r2SCAN+SOC gives conduction electrons in orthorhombic Ba5P2O2 in No. 46 a Seebeck coefficient at 600 K and a carrier concentration of 1e+18 cm⁻³ of -498 μV K⁻¹, a Seebeck coefficient at 600 K and a carrier concentration of 1e+19 cm⁻³ of -305 μV K⁻¹, a Seebeck coefficient at 600 K and a carrier concentration of 1e+20 cm⁻³ of -150 μV K⁻¹ and a Seebeck coefficient at 600 K and a carrier concentration of 1e+21 cm⁻³ of -69 μV K⁻¹.

r2SCAN and r2SCAN+rVV10 predicts that tetragonal AlBiTeCl4 in No. 82 has a static dielectric constant κ of 9.1.

r2SCAN meta-GGA gives monoclinic LaMgB5O10 (lanthanum magnesium borate) in No. 14 a strongest infrared line wavenumber of 888 cm^-1, an integrated intensity of the strongest infrared absorption band of 1358 km/mol, a sum of IR intensities of 15740 km/mol and a highest polar LO phonon frequency of 1468 cm^-1.

r2SCAN+rVV10 gives tetragonal In3Hg2Ag3Te8 in No. 81 a mean on-site interatomic force constant (IFC) for Ag of 52 N/m, a mean on-site interatomic force constant (IFC) for Hg of 61 N/m, a mean on-site interatomic force constant (IFC) for In of 111 N/m and a mean on-site interatomic force constant (IFC) for Te of 107 N/m.

r2SCAN and r2SCAN+rVV10 predicts that orthorhombic Cs2S2 (dicesium disulfide) in No. 71 has an electronic part of the relative permittivity (εel) of 2.98, an ionic dielectric constant of 2.09, an index of refraction (n) of 1.73, an optical birefringence of 0.081, an electronic zero-frequency reflectivity R(0) of 0.071 and an electronic part of the polarisability (αel) of 15.7 Å³ per formula unit.

r2SCAN+U predicts that monoclinic VCoO4 in No. 12 (remark: without LO-TO splitting) has an ω_max(Γ) of 984 cm^-1.

r2SCAN meta-GGA predicts that orthorhombic Ti3B4 in No. 71 (600 K) has a median mean free path Λ of thermal energy carriers of 130 nm, a median vg (heat carriers) of 6.4 km s⁻¹ and a median phonon lifetime (heat-carrying modes) of 21 ps.

r2SCAN meta-GGA gives orthorhombic ThLa2S5 in No. 62 (600 K) a frequency ω at which the normalized cumulative κL of 100 nm grains reaches 50% of 45 cm^-1 and a frequency ω at which the normalized cumulative κL of 100 nm grains reaches 90% of 118 cm^-1.

r2SCAN meta-GGA gives rhombohedral RhBi2AgO6 in No. 146 a computed direct band gap with SOC of 0.26 eV.

r2SCAN meta-GGA predicts that tetragonal TcSr2O4 in No. 139 has a magnetic moment of 0.00 μB/atom.

r2SCAN+SOC gives mobile holes (h⁺) in trigonal Zn2SrP2 in No. 164 (remark: The undoped crystal's own electrons and holes change the coefficient by 10 μV/K or more up to 10¹⁸ per cm³ at 900 K, and the second set's often at heavier doping and lower temperature too. Those values hang on the gap, and on giving electrons and holes the same relaxation time. r2SCAN usually makes a gap too narrow. HSE06 gives these bands a gap of 1.45 eV) a Seebeck coefficient at 600 K and a carrier concentration of 1e+18 cm⁻³ of 558 μV K⁻¹, a Seebeck coefficient at 600 K and a carrier concentration of 1e+19 cm⁻³ of 362 μV K⁻¹, a Seebeck coefficient at 600 K and a carrier concentration of 1e+20 cm⁻³ of 183 μV K⁻¹ and a Seebeck coefficient at 600 K and a carrier concentration of 1e+21 cm⁻³ of 67 μV K⁻¹.

HSE06+SOC predicts that mobile holes (h⁺) in rhombohedral SnTiMg2O6 in No. 146 has a Seebeck coefficient at 900 K and a carrier concentration of 1e+18 cm⁻³ of 900 μV K⁻¹, a Seebeck coefficient at 900 K and a carrier concentration of 1e+19 cm⁻³ of 702 μV K⁻¹, a Seebeck coefficient at 900 K and a carrier concentration of 1e+20 cm⁻³ of 503 μV K⁻¹ and a Seebeck coefficient at 900 K and a carrier concentration of 1e+21 cm⁻³ of 305 μV K⁻¹.

r2SCAN meta-GGA gives triclinic Ba2V2O7 (barium divanadate) in No. 2 (300 K) a lattice thermal conductivity of 1.1 W m-1 K-1, a κL (isotopically pure) of 1.1 W m-1 K-1, a κL at 100 nm grain size of 0.97 W m-1 K-1, a lattice contribution to the thermal diffusivity of 0.57 mm²/s, a ρc_v of 1.93 MJ/(m³ K) and a heat-capacity-weighted anharmonic linewidth (% of frequency) of 3.5.

r2SCAN meta-GGA predicts that NaPr2OsO6 in P21/c (at 600 K) has a median mean free path Λ of thermal energy carriers of 18 nm, a median vg (heat carriers) of 2.7 km s⁻¹ and a median phonon lifetime (heat-carrying modes) of 6.3 ps.

r2SCAN meta-GGA predicts that Sc4RuAl3 in P4/mmm has an rms displacement of Sc along c at 298 K of 0.087 Å, an rms vibrational amplitude of scandium in a direction perpendicular to c at 298 K of 0.079 Å, an rms displacement of Ru along c at 298 K of 0.087 Å, an rms vibrational amplitude of ruthenium in a direction perpendicular to c at 298 K of 0.063 Å, an rms displacement of Al along c at 298 K of 0.092 Å and an rms vibrational amplitude of aluminum in a direction perpendicular to c at 298 K of 0.096 Å.

r2SCAN+SOC predicts that mobile holes (h⁺) in monoclinic TaBaF7 in No. 11 (remark: The holes are so heavy that they may hop rather than move in bands, which the calculation assumes) has a maximum power factor per unit relaxation time (PF/τ) at 300 K of 10 ×10¹⁰ W/(m K² s), a maximum power factor per unit relaxation time (PF/τ) at 600 K of 11 ×10¹⁰ W/(m K² s) and a maximum power factor per unit relaxation time (PF/τ) at 900 K of 9.9 ×10¹⁰ W/(m K² s).